Task: estimate the PBEsol+DMFT result for B19 MoIr (space group Pmma) (-2% uniaxial strain along [001]).
Answer: largest lasting moment of a d shell in the paramagnet 0.114 μB, largest instantaneous moment of a d shell 1.760 μB and mass enhancement of the quasiparticles 1.074

Q: What does DFT-PBEsol give for monoclinic BiCaS2Br (space group C2/m) (ε_biax = +2% in the (010) plane)?
A: The lowest optical phonon at the zone centre (negative if imaginary) is 31.15 cm⁻¹, the mean electronic relative permittivity is 6.267 and the long-wavelength refractive index (mean over directions) is 2.503.

Q: What does vdW-DF3-opt1 give for tetragonal CdNa2GeSe4 (space group I-42m)?
A: The volume is 23.6 Å³/atom.

Task: estimate the r²SCAN+D3(BJ) result for cubic cadmium zirconium oxide (Cd6ZrO8) (space group Fm-3m).
Answer: hole mass (harmonic mean over directions) 0.848 m_e